Simulation summary

PBEsol+DMFT run on Mn2Fe2HfZrSi4 in C222 finished: largest long-lived d-shell local moment in the paramagnetic state = 2.527 Bohr magnetons, largest equal-time local magnetic moment of any d shell = 2.918 Bohr magnetons
DFT (PBEsol) run on Na2LiSe3 in Cm, #8 finished: theoretical Eg (direct) = 1.031 eV
SevenNet-l3i5+D3(BJ) (machine-learned potential) run on InSiS3 in P-31m, #162 finished: B0 = 35 GPa
MS-PBEl run on Mg3Sc3Cu2 in P-62m, #189 finished: volume = 20.6 Å³ per atom
PBEsol+DMFT run on Ti6ZnGa in Pm-3 finished: largest long-lived d-shell local moment in the paramagnetic state = 0.180 Bohr magnetons, largest equal-time local magnetic moment of any d shell = 1.681 Bohr magnetons, quasiparticle mass enhancement = 1.231
r²SCAN+rVV10 run on Co3NiGeSi3 in R3 finished: volume = 10.9 Å³ per atom
DFT (PBEsol) run on InGa3Ge4O14 in R-3m finished: effective mass of electrons = 0.19 m_0
SevenNet-l3i5 (machine-learned potential) run on CrMo2Pd6Zn3 in Cmmm, #65 (remark: not the ground state; doubtful: it relaxed to a cell whose proportions differ from the given one's by over 8%) finished: lowest zone-center optical phonon frequency (negative if imaginary) = 71.82 cm^-1
DFT (PBEsol) run on GaAl4As4Sb in I-4m2, #119 finished: elastic tensor component C13 = 50.17 GPa, elastic tensor component C33 = 100.4 GPa, elastic tensor component C44 = 46.99 GPa, polycrystalline Poisson's ratio ν (Hill average) = 0.267, theoretical Vickers hardness (Hv, empirical model) = 5.590 GPa, vL (polycrystal) = 5.310 km/s
MS-PBEl run on ScCdGaAl in Pmmm, #47, on the lattice of ScZnGaAl finished: DOS near EF (about ±0.2 eV) = 0.289 states/eV per atom, average Fermi velocity = 8.013 10⁵ m/s
HSE06 hybrid DFT run on sodium hydroselenide (NaHSe) in Ama2, #40 finished: theoretical Eg (direct) = 3.744 eV
BEEF-vdW run on Sn2Si3Ge3 in Pm, +2% uniaxial strain along [001] finished: lowest zone-center optical phonon frequency (negative if imaginary) = 40.29 cm^-1
PET-MAD-S 1.6 (machine-learned potential) run on AlBN2 in P-4m2, #115 finished: isotropic average of the lattice thermal conductivity tensor at 300 K = 108.2 W/m-K, lattice contribution to the thermal conductivity normal to the c axis at 300 K = 119.3 W/m-K, c-axis lattice thermal conductivity at 300 K = 86.01 W/m-K, direction-averaged lattice contribution to the thermal conductivity at 300 K with every element isotopically pure = 110.8 W/m-K
DFT-LDA run on Ga6AlP3Bi4 in R3m (remark: doubtful: it includes the strain energy of another functional's geometry) finished: formation energy from the elements = -0.05 eV/atom
DFT (PBEsol) run on RbLiGeF6 in P312, #149, +3.6% shear strain between [0001] and [1-100] finished: lowest zone-center optical phonon frequency (negative if imaginary) = 56.89 cm^-1, orientationally averaged electronic relative permittivity εr,∞ = 1.938, long-wavelength index of refraction (isotropic average) = 1.392
PET-OMat-S (machine-learned potential) run on Pb7SnSe8 in Fm-3m, #225 finished: volume = 29.8 Å³ per atom
DD-r²SCANH run on Mg2CuAlSe4 in I-42m, -1.5% biaxial strain in the (100) plane finished: theoretical electronic band gap = 3.29 eV
DFT (PBEsol) run on Ti2MoAl5 in Pmm2 finished: volume = 15.3 Å³ per atom
r2SCAN meta-GGA run on In4AlPSb4 in R3m (remark: without LO-TO splitting) finished: highest phonon wavenumber at q = 0 (without LO–TO splitting) = 330 cm^-1
HSE06 hybrid DFT run on BeCaSnSiP4 in I-4, #82 finished: theoretical Eg (direct) = 1.898 eV
DFT-LDA run on NaYSeTe in R3m finished: theoretical electronic band gap = 1.18 eV
AM05 run on Ba2ScSbO6 in Fm-3m, #225, +1.5% biaxial strain in the (001) plane finished: orientationally averaged electronic relative permittivity εr,∞ = 4.557, long-wavelength index of refraction (isotropic average) = 2.135, birefringence (ne − no) = 0.006
mBEEF run on Cd5HgSe6 in P31m, #157 (remark: doubtful: it includes the strain energy of another functional's geometry) finished: formation energy from the elements = -0.60 eV/atom
r2SCAN meta-GGA run on gamma′-tetranickel nitride, +2.4% biaxial strain in the (001) plane, other dimensions held (remark: doubtful: the cells may be in different spin or electronic states, so their differences needn't come from the stated change) finished: DOS near EF (about ±0.2 eV) = 1.123 states/eV per atom, spin polarisation near the Fermi level = -69.80 %, highest spin moment of any atom = 1.055 Bohr magnetons, strain energy Es = 3.935 meV/atom, average in-plane stress (tensile positive) = 8.912 GPa